Calculated properties

RPBE on rescaled PBEsol geometries run on Co (Fm-3m), open step along [11-2] on the (111) surface, unreconstructed, one layer high, from the vicinal (132) surface with terraces 4.9 Å wide (remark: the same calculation in r2SCAN+rVV10 missed its lab check) finished: ledge formation energy per edge repeat unit = 763 meV, E_step per unit length = 175.4 meV/Å